crystal & case & theory & remark & result \\
\hline
(101) surface of α-cristobalite SiO₂ at a coverage of 4.9 NH₂ nm⁻² & reaction N-H* + MoOCl4 → N-MoCl4(OH)*, 1.63 nm² slab cell, gas phase at 10 Pa & transition-state theory on optB88-vdW//r2SCAN+rVV10 & r2SCAN+rVV10 missed its lab check on sticking probabilities; other bonds change too; the saddle may be that of another motion; the slab has a lower form; the surface is metastable, as it has a lower form; with estimated vibrations & lg(k/s⁻¹) for the reaction starting from the adsorbed state, 250 °C -1.3 \\
W (110), bare & AlCl3 adsorbed on a full inhibitor layer of butanethiol (bound by BuSH → C4H9S* + ½ H2; 6.1 per nm²), less one molecule per cell,, surface cell area 1.48 nm² & r2SCAN+rVV10 & it binds more strongly between the inhibitors; the reference layer relaxed to a lower form & shortest aluminum–hydrogen distance, from the molecule to an inhibitor 2.11 Å; z-position of the precursor Al relative to the top heavy atom of the undisturbed layer 1.2 Å; net charge of the adsorbed molecule by Bader charge analysis 0.01 e \\
amorphous HfO2 with 6.7 OH per nm², carrying the product of O-H* + Mo(NtBu)2(NMe2)2 → O-Mo(NtBu)2(NMe2)* + HNMe2 & reaction Mo(NtBu)2(NMe2)* + H2 → MoH(NtBu)(NHtBu)(NMe2)*, 2.39 nm² cell, gas at 10 Pa & transition-state theory on HSE06-D3(BJ)//r2SCAN+rVV10 & not checked against measurements; one patch of a glass that a learned potential made; other bonds change too; the reference surface relaxed to a lower form; with estimated vibrations & activation energy for reaction out of the adsorbed state from the Arrhenius equation at 250 °C 1.44 eV; lg(k/s⁻¹) for the reaction starting from the adsorbed state, 250 °C -3.6; base-10 logarithm of the reverse rate coefficient in s⁻¹ at 250 °C 1.2; log10 of the forward turnover frequency in s⁻¹ at 250 °C, neglecting the reverse reaction -11.0 \\
Cu (111), bare & Si2Cl6 adsorbed on a full inhibitor layer of aniline (bound by aniline → C6H6N* + ½ H2; 5.4 per nm²), less one molecule per cell,, surface cell area 1.48 nm² & r2SCAN+rVV10 & - & shortest chlorine–hydrogen distance, from the molecule to an inhibitor 2.97 Å; z-position of the precursor Si relative to the top heavy atom of the undisturbed layer 2.7 Å; net charge of the adsorbed molecule by Bader charge analysis -0.01 e \\
clean TiN (100) facet & reaction Ru(EtCp)2 → C14H17Ru* + H* (by C-H scission, on the surface's metal atoms; Ru(EtCp)2 = bis(ethylcyclopentadienyl)ruthenium) at a full inhibitor layer of phenylphosphonic acid (bound by PhPO3H2 → PC6H6O3* + ½ H2; 4.5 per nm²), surface cell area 1.78 nm² & r2SCAN+rVV10 & not checked against measurements; from a constrained structure, not a true saddle; its electronic state is in doubt & barrier height measured from the adsorbed state 3.68 eV \\
Ru (101̄0), bare & HfCl4 adsorbed on a full inhibitor layer of (dimethylamino)trimethylsilane (bound by SiMe3(NMe2) → SiC5H14N* + ½ H2; 2.2 per nm²), surface cell area 0.92 nm² & r2SCAN+rVV10 & it binds more strongly between the inhibitors; r2SCAN+rVV10's magnetism here may be an artefact & shortest hafnium–nitrogen distance, from the molecule to an inhibitor 2.38 Å; z-position of the precursor Hf relative to the top heavy atom of the undisturbed layer 0.6 Å; net charge of the adsorbed molecule by Bader charge analysis -0.12 e \\
La₂O₃(0001) (hexagonal, hydroxylated, 10.0 OH/nm²) & reaction Ru(tmm)(CO)3 → Ru(tmm)(CO)2* + CO (Ru(tmm)(CO)3 = tricarbonyl(trimethylenemethane)ruthenium), surface cell area 1.20 nm² & optB88-vdW//r2SCAN+rVV10 & r2SCAN+rVV10 missed its lab check on barriers; a lower path may exist; other bonds change too; the slab has a lower form; the surface has many forms, and lower ones may exist & transition-state energy relative to the separated reactants 0.65 eV \\
bare Mo(110) & reaction ZnEt2 → C4H9Zn* + H* (by C-H scission; ZnEt2 = diethylzinc) at a full inhibitor layer of butanethiol (bound by BuSH → C4H9S* + ½ H2; 5.9 per nm²), less one molecule per cell,, 1.54 nm² cell & r2SCAN+rVV10 & not checked against measurements; other bonds change too & reaction energy from the separated reactants to the adsorbed products -1.99 eV \\
Co (0001), bare & dicarbonyl(cyclopentadienyl)cobalt adsorbed on a full inhibitor layer of (dimethylamino)trimethylsilane (bound by SiMe3(NMe2) → SiC5H14N* + ½ H2; 2.0 per nm²), 1.47 nm² slab cell, gas phase at 10 Pa & transition-state theory on rev-vdW-DF2//r2SCAN+rVV10 & not checked against measurements; with estimated vibrations & common logarithm of the fraction of sites occupied by the intact molecule at equilibrium at 250 °C, disregarding reactions -0.1 \\
clean distorted cubic-phase TaN(100) & reaction Mo(C6H6)2 → C12H11Mo* + H* (by C-H scission, on the surface's metal atoms), surface cell area 1.54 nm² & r2SCAN+rVV10 & not checked against measurements; a structure isn't fully relaxed; the ideal slab's distortion is peculiar to this cell & reaction energy to the adsorbed products relative to the separated reactants (annealed surface) -2.92 eV \\